* Pb2ZrSnO6 (P4mm): DFT (LDA) hole effective mass (harmonic mean over directions) 0.643 m_0, ΔE relative to P4/mmm -33.20 meV per atom
* Sr2HfTiO6 (P4/mmm), +3% uniaxial strain along [100], other dimensions held: DFT-PBE hole effective mass (harmonic mean over directions) 1.278 m_0
* P2TaNbO8 (Pm): DFT-PBEsol (remark: doubtful) hole effective mass (harmonic mean over directions) 3.944 m_0
* Zr2S3Se (P3m1): r²SCAN+rVV10 hole effective mass (harmonic mean over directions) 0.333 m_0